ZrO2 in the tetragonal P42/nmc structure with Y replacing 6.25% of the cations and F replacing 3.12% of the anions, stress-free, one quasi-random Zr30Y2O62F2 cell by LDA (remark: the same calculation in r2SCAN+rVV10 missed its lab check) -> energy relative to the polar Pca21 phase 9.6 meV per formula unit
c-elemental silicon, vacancy–Ga complex (V_Si–Ga_Si), net spin 0 μB at charge +1 and 1 μB at charge 0 by HSE06 (remark: such energies were too low in their lab check) -> vertical emission energy if radiative (electron capture at charge +1) 0.71 eV, vertical photoionization energy (electron release from charge 0) 1.04 eV, vertical emission energy if radiative (hole capture at charge 0) 0.10 eV, vertical photoionization energy (hole release from charge +1) 0.42 eV
loss of SiH3 from Zr(SiH3)4 to give Zr(SiH3)3 in the gas phase by B2GP-PLYP-D3(BJ)//ωB97X-D3(BJ) (remark: not checked against measurements) -> bond dissociation energy at 0 K 2.38 eV
alpha-quartz silicon dioxide in P3_221, trigonal, B–B complex (B_Si–B_Si), in its lowest form at each charge by DD-r2SCAN (remark: the pair may not be bound; not checked against measurements) -> lowest principal value of the elastic dipole (positive if it expands the crystal) (charge -2, Fermi level at the valence band top) -9.3 eV, middle principal value of the elastic dipole (positive if it expands the crystal) (charge -2, Fermi level at the valence band top) -7.6 eV, highest principal value of the elastic dipole (positive if it expands the crystal) (charge -2, Fermi level at the valence band top) -3.7 eV